r2SCAN-D4//PBE0-D3(BJ) gives the gas-phase reaction TiF3(OH) → TiF2(OH) + F a bond dissociation enthalpy, ΔH_298 of 584.5 kJ/mol.